First-principles data

We ran DFT (r2SCAN) on tetragonal Hf$_6$NiAlSb (No. 108) and found that its calculated E$_g$ is 0.0 eV.
When the beryllium oxide (11$\bar{2}$0) (P6$_3$mc)/rubidium chloride (110) (Fm$\bar{3}$m) interface is calculated with r2SCAN+rVV10, the ideal work of separation (W$_{sep}$) is 0.399 J m-2, the shortest nearest-neighbour distance across the interface is 2.27 Å and the interface dipole potential step ΔV is 1.20 eV.
When the (01-13) surface of V4N (P3121) is calculated with DFT (r2SCAN), the surface energy is 2.3 J m-2.
We ran r2SCAN+rVV10 on the Co$_2$FeAl(110) (Fm$\bar{3}$m)/silicon nitride (10$\bar{1}$0) (P6$_3$/m) interface (remark: this method failed a lab check: work of separation) and found that its ideal work of separation (W$_{sep}$) is 2.71 J m-2.
We ran r2SCAN+rVV10 with HSE06 band edges on Fm-3m NaF(100) on Immm CsS(011) and found that its valence-band offset (film minus the substrate) is -4.63 eV and its conduction-band offset (film minus the substrate) is 1.50 eV.
As measured, In on Si has a Schottky barrier for electrons of 0.66 eV (n-type Si, electrochemically deposited polycrystalline metal, I-V). When indium/silicon(110) is calculated with r2SCAN with HSE06 band edges, the Schottky barrier to the conduction band is 0.710 eV and the Schottky barrier to the valence band is 0.409 eV.
We ran r2SCAN+rVV10 on Fm-3m SrCl2(111) on Ibam SiS2(100) and found that its ideal work of separation (W$_{sep}$) is 0.0940 J m-2, its shortest nearest-neighbour distance across the interface is 3.38 Å and its interface dipole potential step ΔV is 0.128 eV.
We ran r2SCAN+rVV10 on Fm-3m NaCl(100) on P4/nmm LaCuOS(001), fit 2 and found that its ideal work of separation (W$_{sep}$) is 0.729 J m-2, its shortest nearest-neighbour distance across the interface is 2.38 Å and its interface dipole potential step ΔV is -0.977 eV.